A neutral S-on-Hf antisite in HfZrS3Te (P-3m1) (36-atom cell) was studied in rev-vdW-DF2, where its density of states within about 0.4 eV of the Fermi level equals 0.297 states/eV per atom.
Within r²SCAN+D3(BJ), a neutral oxygen interstitial defect in Sr$_{4}$Ga$_{3}$Ge (Pmm2) (supercell of 32 atoms) is found to have a density of states within about 0.4 eV of the Fermi level of 0.541 states/eV per atom.
Cd substituting for Au in Ca4AuAg2In (R-3m) (1 in 4) was studied in hybrid DFT (HSE06), where its density of states within about 0.4 eV of the Fermi level equals 0.465 states/eV per atom.
Neutral silicon on the tellurium site (site 2 of 2) in Y$_{6}$SiTe$_{3}$S$_{2}$ (C2/m) (supercell of 36 atoms) was studied in DFT (PBEsol), where its density of states within about 0.4 eV of the Fermi level equals 0.354 states/eV per atom.
Within DFT-LDA, Ta substituting for Nb in NbB3 (C2/c) (25% Ta) is found to have a density of states within about 0.4 eV of the Fermi level of 0.240 states/eV per atom.
A neutral missing aluminum atom in Ti$_{2}$RuAl$_{3}$ (P6$_{3}$/mmc) (supercell of 36 atoms) was studied in r²SCAN+SOC, where its density of states within about 0.4 eV of the Fermi level equals 0.849 states/eV per atom.
Within DFT (r2SCAN), Y4RuSe3 (Cmmm) is found to have a density of states within about 0.4 eV of the Fermi level of 0.507 states/eV per atom.
A neutral missing iridium atom (next to 4 Ir and 6 Si) in Ir$_{3}$PtNi$_{4}$Si$_{8}$ (Pm) (supercell of 32 atoms) was studied in DFT (r2SCAN), where its density of states within about 0.4 eV of the Fermi level equals 0.257 states/eV per atom.
A 2D sheet of NbSn$_{2}$S$_{6}$ was studied in HSEsol+SOC, where its density of states within about 0.4 eV of the Fermi level equals 0.201 states/eV per atom.
An iridium-on-ruthenium substitution in pyrite-type ruthenium dioxide (1 in every 8 substituted) was studied in r²SCAN-L, where its density of states within about 0.4 eV of the Fermi level equals 0.495 states/eV per atom.
SrCa3Ag8 (C2) was studied in optPBE-vdW, where its density of states within about 0.4 eV of the Fermi level equals 0.398 states/eV per atom.
A neutral missing nickel atom (site 1 of 4) in La$_{3}$ScNi$_{8}$ (Cm) (supercell of 36 atoms) was studied in DFT (PBEsol), where its density of states within about 0.4 eV of the Fermi level equals 0.697 states/eV per atom.
Within hybrid DFT (HSE06), an oxygen-on-nitrogen substitution in Zr$_{3}$InN (Cmcm) (1 in every 6 substituted) is found to have a density of states within about 0.4 eV of the Fermi level of 0.398 states/eV per atom.
Within DFT (r2SCAN), Mg$_{3}$IrAu$_{2}$ (P4/mmm) is found to have a density of states within about 0.4 eV of the Fermi level of 0.281 states/eV per atom.
Within DFT-LDA, an iodine-on-tellurium substitution (site 3 of 4) in TiMo$_{3}$Te$_{8}$ (Pmm2) (1 in every 16 substituted) is found to have a density of states within about 0.4 eV of the Fermi level of 0.380 states/eV per atom.
Within SG4, Ni5SiS2 (I4/mmm) is found to have a density of states within about 0.4 eV of the Fermi level of 0.568 states/eV per atom.
Within AM05, a neutral Pd-on-Ta antisite in TaPdZn2 (P4/mmm) (32-atom cell) is found to have a density of states within about 0.4 eV of the Fermi level of 0.484 states/eV per atom.
A scandium-on-niobium substitution in Y$_{2}$NbIr$_{3}$ (P6$_{3}$/mmc) (1 in every 6 substituted) was studied in DFT (PBEsol), where its density of states within about 0.4 eV of the Fermi level equals 0.647 states/eV per atom.
A neutral Si vacancy (next to 4 Mo, 1 Nb and 5 Si) in NbWMo2Si8 (I4/mmm) (24-atom cell) was studied in optB88-vdW, where its density of states within about 0.4 eV of the Fermi level equals 0.393 states/eV per atom.
A carbon-on-nitrogen substitution in NbO-type molybdenum mononitride (1 in every 12 substituted) was studied in HISS, where its density of states within about 0.4 eV of the Fermi level equals 0.247 states/eV per atom.
Within r²SCAN+rVV10, a neutral Rh-on-Mn antisite in NbMnRh6 (P4/mmm) (32-atom cell) is found to have a density of states within about 0.4 eV of the Fermi level of 0.883 states/eV per atom, a spin polarisation near the Fermi level of 11.75 %, a net spin moment of the cell of 12.77 μB and a largest spin moment on one atom of 4.006 μB.
CsCl-type VRu was studied in DFT-LDA, where its density of states within about 0.4 eV of the Fermi level equals 1.631 states/eV per atom.
An aluminum-on-germanium substitution (next to 2 Ge and 2 Sn) in Sn$_{3}$Ge$_{5}$ (P-4m2) (1 in every 20 substituted) was studied in DFT (PBEsol), where its density of states within about 0.4 eV of the Fermi level equals 0.137 states/eV per atom.
An arsenic-on-bismuth substitution (site 1 of 2) in Ba$_{2}$Bi$_{2}$O$_{7}$ (Imma) (1 in every 8 substituted) was studied in DFT (PBEsol) (remark: doubtful: the average over energy may be far from the value at the Fermi level itself, and can even change the other way), where its density of states within about 0.4 eV of the Fermi level equals 0.161 states/eV per atom.